Computed values

bare Mo(110), reaction HfCp(NMe2)3 → Hf(C5H5)(NMe2)2* + NMe2* (HfCp(NMe2)3 = (cyclopentadienyl)tris(dimethylamido)hafnium), 1.12 nm² cell
functional: rev-vdW-DF2//r²SCAN+rVV10
remark: not checked against measurements
reaction energy (from the separated reactants to the adsorbed products, with the surface annealed): -3.31 eV

gaseous SiH2F2, name: difluorosilane
functional: r²SCAN-D4//ωB97X-D3(BJ)
adiabatic ionization energy: 11.79 eV